{"compound": "Al₂AgTi", "space_group": "No. 119", "method": "PBEsol", "bulk elastic modulus [GPa]": 114}